First-principles data

When orthorhombic MgCaSrAsP (Cmc21) is calculated with r²SCAN + spin-orbit coupling, the spin-orbit split-off energy is 0.16 eV, the VB spin splitting is 36 meV, the linear-in-k valence-band spin-splitting parameter is 0.53 eV Å and the spin-orbit-induced spin splitting in the conduction band is 0.00 meV.
When trigonal ZrTlLiBr6 (P-31c) is calculated with r²SCAN+rVV10 shifted to the HSE06 gap, the n_∞ is 2.03, the high-frequency relative permittivity is 4.13, the refractive index at a wavelength of 589 nm is 2.14, the Δn (long-wavelength limit) is 0.027, the Δn at 589 nm is 0.041 and the Abbe coefficient is 12.
We ran r2SCAN on tetragonal AlInMgS4 (I-4) and found that its electron band mass is 0.34 m_e.
When hexagonal AgMg6Sc (P-6m2) is calculated with r2SCAN, the bare plasma frequency ω_pl is 3.45 eV, the r.m.s. Fermi speed is 4.55 ×10⁵ m/s, the ρλ is 20.9 ×10⁻¹⁶ Ω m², the ω_p,min is 3.41 eV, the largest principal plasma frequency is 3.53 eV and the figure of merit ρλ along the optimal transport axis is 19.8 ×10⁻¹⁶ Ω m².
When cubic IrRhMg2 (Fm-3m) is calculated with r2SCAN, the Rh-4d N(E_F) per eV per Rh atom is 0.79 and the Ir-5d N(E_F) per eV per Ir atom is 0.80.
When rhombohedral ZnAu2CuSc4 (R-3m) is calculated with r2SCAN, the unscreened Drude ħω_p is 4.29 eV, the lowest bare plasma energy over all polarisations is 4.19 eV, the lowest-energy plasmon is 12.49 eV, the localised surface plasmon Q factor (−ε_1/ε_2) for 633 nm light is 0.14, the α_s (opaque sample) is 45 % and the luminous transmittance T_lum for a 10 nm thin film is 50 %.
We ran r2SCAN on Sr2RhCu3Ge4 (P-4m2) and found that its real part of the dielectric constant at a wavelength of 633 nm is -9.2 and its ε″(633 nm) is 11.
When monoclinic IrGaSe3 (P21/m) is calculated with r²SCAN+rVV10, the electron effective mass m* (in-plane) is 0.81 m_e, the electron effective mass for density of states calculations is 1.8 m_e, the N_c at room temperature is 5.9e+19 per cm³, the E_CB2 − E_CB1 is 0.84 eV, the hole effective mass is 1.2 m_e and the effective mass of holes within the layers is 1.2 m_e.
We ran r²SCAN+U+rVV10 on monoclinic InFe2I8 (Cm) and found that its E_form is -0.37 eV per atom.
When Cs2NaNdI6 (Fm-3m) is calculated with r²SCAN+rVV10 shifted to the HSE06 gap (remark: 4f levels left out), the n_∞ is 1.89, the high-frequency relative permittivity is 3.58, the refractive index at a wavelength of 589 nm is 1.96, the Abbe coefficient is 18, the direct absorption edge (α = 1 μm⁻¹) is 4.19 eV and the computed offset of the absorption onset above the band gap is 0.16 eV.
When orthorhombic TaSr2KO5 (Immm) is calculated with r2SCAN, the G-modulus is 51.2 GPa, the modulus of elasticity is 132 GPa, the Poisson coefficient is 0.29, the theoretical density is 5.54 g cm⁻³, the bulk modulus is 103 GPa and the universal anisotropy index A^U is 1.2.
We ran r2SCAN on Mo6PtGa (Pm-3) and found that its minimum Mo–Mo interatomic distance is 2.43 Å, its d_NN(Mo–Ga) is 2.76 Å and its d_NN(Mo–Pt) is 2.79 Å.